* SnPb3Se4 in Pm-3m, No. 221: PET-OMAD-S (machine-learned potential) (remark: doubtful: the cell and its end members may not have kept one structure) E_mix (ref. SnSe and PbSe, both Fm-3m) 2.930 meV per atom